First-principles data

compound	case	method	remark	bulk-referenced out-of-plane strain between cation planes 5 and 6 (labeled from the face with positive bound polarization charge) [%]	bulk-referenced out-of-plane strain between cation planes 6 and 7 (labeled from the face with positive bound polarization charge) [%]
free-standing (101) slab of polar orthorhombic (Pca21) Hf0.5Zr0.5O2 with 16 cation layers	polar axis along c, alternating Hf and Zr planes, clean surfaces	r2SCAN+rVV10	this method missed its lab check; it may have no barrier to the lower form; only metastable	0.7	0.7